{"compound": "tetragonal Ga3Ta2", "space_group": "P4/m", "system": "(100) surface plane, 22.1 Å thick film", "method": "DFT (r2SCAN)", "work function φ [eV]": 3.97}
{"compound": "B20 NiSi", "space_group": "P213", "system": "(001) surface plane, 8.9 Å thick film", "method": "DFT (PBE)", "N(E) within ~0.2 eV of E_F [states/eV per atom]": 0.315}
{"compound": "tetragonal In4AgNi", "space_group": "I422", "system": "(100) surface plane, 6.8 Å thick film", "method": "DFT (PBE)", "work function φ [eV]": 4.05}
{"compound": "K2PtC2", "space_group": "P-3m1", "system": "(11-20) surface, 10.2 Å film", "method": "MACE-MPA-0 (machine-learned potential)", "E_surf [J m⁻²]": 0.33}
{"compound": "rhombohedral ordered GaP0.6As0.4", "space_group": "R3m", "method": "PET-MAD-S 1.6 (machine-learned potential)", "lowest optical-branch frequency at the BZ center (negative for an imaginary mode) [1/cm]": 48.07}
{"compound": "orthorhombic InSc2YN4", "space_group": "Pmmm", "system": "substitutional carbon on the nitrogen site (next to 2 In, 2 Sc and 2 Y), 1 out of 16", "method": "AM05", "remark": "doubtful: the moment doesn't fit the electron count, so bands are partly filled on this k-mesh", "computed largest gap near E_F [eV]": 0.210, "computed highest occupied to lowest unoccupied eigenvalue gap [eV]": 0.000}
{"compound": "CdSb2", "space_group": "Pna21", "system": "(100) surface, 22.7 Å film", "method": "DFT (PBE)", "computed VBM–CBM gap [eV]": 0.68}
{"compound": "orthorhombic SnMg2O4", "space_group": "Pbam", "system": "(010) surface plane, 14.7 Å thick film", "method": "revTPSS", "valence band maximum below the vacuum level [eV]": 6.71}